Calculated properties

HSE06@PBE gives ordered Mg0.25Cd0.75S (P21/m) a theoretical minimum direct band gap of 1.686 eV. PBEsol predicts that a neutral Ge vacancy defect in ordered Sn0.5Ge0.5O2 (P-421m) (simulation box of 24 atoms) has an average nearest-neighbor outward relaxation at the defect site of 0.091 angstrom and a largest host-atom relaxation distance of 0.124 angstrom.